first saddle point for oxidation of the Si-Si bond of Si(OH)3-SiH2F, a cluster model of silicon, by H2O2 in water, 3 further explicit waters, etchant at 1 mol/L, multistep oxidation; at this point: Si-O forms and H transfer by B3LYP-D4/C-PCM → Si-Si distance (bond to the leaving group) 2.347 Å, magnitude of the imaginary frequency 492 cm-1
the aqueous cleavage of the Cd-S bond of Cd(OH)(H2O)2-SH (a cluster model of CdS) by water, 3 further explicit waters, in pure water, hydrolysis by r2SCAN-D4/SMD//B3LYP-D4 (remark: this method missed its lab check; includes the metal's uptake of water; the metal may hold too few waters) → Gibbs energy of the reactant complex relative to the separated reactants (25 °C) -15.4 kJ/mol, Gibbs energy of the transition state relative to the separated reactants (Cd-S breaks, 25 °C) 46.9 kJ/mol, Gibbs energy of the product complex relative to the separated reactants (25 °C) 46.2 kJ/mol
rhombohedral bismuth telluride (R-3m, rhombohedral), interstitial Ti, chemical potentials referenced to the elemental phases by rev-vdW-DF2 with HSE06 band edges (remark: a lower state may be missing; not checked against measurements) → formation energy with Fermi level in mid gap -0.16 eV, most stable charge with Fermi level in mid gap 3 e
N-on-O substitution near the SiO2/polar GaN interfaces, 2.6 Å into amorphous SiO2 from interface 2 (N face, (000-1), of GaN), site bonded to 2 Si by HSE (remark: one site in one model; this method missed its lab check) → isotropic N-14 hyperfine coupling of the atom with the most spin (charge state +2) 43.5 MHz
Rh(acac)(CO)2* → Rh(acac)(CO)* + CO* on Rh(111) with 6.4 CH3 nm⁻² preadsorbed, 1.57 nm² cell, acac: acetylacetonate by harmonic transition-state theory on rev-vdW-DF2 (remark: this method missed its lab check on clean surfaces' barriers; any barrier to entering the layer is left out; may be too fast, as any rise to the separated fragments isn't counted) → log10 of the reaction probability per collision from the gas (300 °C, if the layer doesn't block it) 0.0
B diffusion along the Σ9 (114)[1-10] STGB in bcc Mo by GGA-PBEsol (remark: the same calculation in r2SCAN missed its lab check) → energy of the substitutional B above the most stable state of B there 1.25 eV, energy of the interstitial B above the most stable state of B there 0.00 eV
gaseous GaBr3(C2H4), name: tribromo(ethylene)gallium by G0W0@ωB97X-D3(BJ)//ωB97X-D3(BJ) (remark: not checked against measurements) → binding energy of occupied level 2 (counted from the highest, with levels of like energy grouped) 10.7 eV, binding energy of occupied level 3 (counted from the highest, with levels of like energy grouped) 10.8 eV, binding energy of occupied level 4 (counted from the highest, with levels of like energy grouped) 12.3 eV, binding energy of occupied level 5 (counted from the highest, with levels of like energy grouped) 12.6 eV, binding energy of occupied level 6 (counted from the highest, with levels of like energy grouped) 14.5 eV, binding energy of occupied level 7 (counted from the highest, with levels of like energy grouped) 15.4 eV
ordinary near-interface As–As bond in Al2O3/GaAs(001) (As-terminated substrate), 1.5 Å into the GaAs from interface 2, the lower As-terminated (001) face of GaAs against Al2O3, total charge 0, reaction: As-As + H2O → As-OH + H-As by HISS + transition-state theory with a kT/h prefactor (remark: one path at one site in one model; may include a change elsewhere in the stack; not checked against measurements) → log10 of the zero-point-corrected reverse rate per second (at 125 °C) -7.9, log10 of the zero-point-corrected reverse rate per second (at 400 °C) 0.8
gas-phase abstraction Al(CH3CH(CH3)O)(CH3)2 + NH2 → Al(CH3CH(CH2)O)(CH3)2 + NH3 by ωB97X-D3(BJ) → Hirshfeld charge on the Al in the first product 0.60 e, N-H distance (new bond in the second product) 1.01 Å, N-H Mayer bond order (new bond in the second product) 1.00, Hirshfeld charge on the N in the second product -0.33 e
gaseous WOCl4(thf), name: tetrachlorooxo(tetrahydrofuran)tungsten by G0W0@ωB97X-D3(BJ)//ωB97X-D3(BJ) (remark: not checked against measurements) → binding energy of occupied level 7 (counted from the highest, with levels of like energy grouped) 12.9 eV, binding energy of occupied level 8 (counted from the highest, with levels of like energy grouped) 13.0 eV, binding energy of occupied level 9 (counted from the highest, with levels of like energy grouped) 13.5 eV, binding energy of occupied level 10 (counted from the highest, with levels of like energy grouped) 13.5 eV, binding energy of occupied level 11 (counted from the highest, with levels of like energy grouped) 13.7 eV, binding energy of occupied level 12 (counted from the highest, with levels of like energy grouped) 14.3 eV
single gallium atom on free-standing monolayer 1H-MoS2 with O in place of both S atoms of one column, at its adsorption site by r2SCAN+rVV10 → Bader charge of Ga 0.77 e, shortest Ga-O distance 2.03 Å
ZnTe (F-43m) with 6.25% of the Zn atoms replaced by Ga (1.1×10²¹ cm⁻³), without spin-orbit coupling, r2SCAN+rVV10 cell size and shape kept as before doping, periodically spaced neutral dopants by r²SCAN (remark: not checked against measurements; its carriers are neither clearly free nor bound) → calculated mean energy of the majority-spin impurity band in the gap (above the valence band edge) 1.59 eV, calculated bottom of the majority-spin impurity band in the gap (above the valence band edge) 1.23 eV, calculated top of the majority-spin impurity band in the gap (above the valence band edge) 1.68 eV, filling of the majority-spin impurity band in the gap 96 %, share on Ga of the majority-spin impurity band in the gap 30 %, share on Ga's neighbors of the majority-spin impurity band in the gap 49 %
gas-phase insertion MoHCp(CO)3 + SiCl2 → Mo(SiHCl2)Cp(CO)3 by r2SCAN-D4//ωB97X-D3(BJ) (remark: the same calculation in ωB97M-V missed its lab check on transition metals' reaction enthalpies) → reaction enthalpy at 298 K -208.7 kJ/mol
amorphous In-Ga-O with In:Ga = 1:1, O atom (neighbours Ga at 1.96 Å (which has 4 O), Ga at 2.00 Å (4 O), In at 2.15 Å (5 O), In at 2.23 Å (6 O); 2.98 Å from the defect) at an O vacancy (charge +2; the missing O was bonded to 1 In and 2 Ga; nearest metals In at 2.2 Å, Ga at 2.4 Å, Ga at 2.8 Å, In at 2.9 Å and In at 3.4 Å) by r2SCAN with half a core hole (remark: such values missed their lab check; a learned potential made the glass; includes a lasting rearrangement of the glass) → shift of the onset of the O K-edge absorption (relative to the same atom without the defect) 0.46 eV, shift of the centroid of the O K-edge absorption (relative to the same atom without the defect) 0.10 eV
a shorted capacitor of polar (Pca21) HfO2 (111) between Ru(0001) electrodes, 6 cation planes thick, hcp Ru strained to fit the film, abrupt single-domain model, polarization counted from cubic fluorite, with 1/2 O added for each outermost cation at its top interface by LDA on r2SCAN+rVV10 geometries (remark: not checked against measurements; such voltages were far off in lab checks, mostly with the wrong sign) → built-in voltage (top electron barrier minus bottom, at zero displacement field) 0.38 V
polar orthorhombic HfO2 (space group Pca2_1) with 12.5% of the cations replaced by Sc and 6.25% by W, unstressed, disorder represented by a single Hf26Sc4W2O64 quasirandom cell by GGA-PBEsol (remark: not checked against measurements) → Hill bulk modulus 194 GPa, Hill shear modulus 104 GPa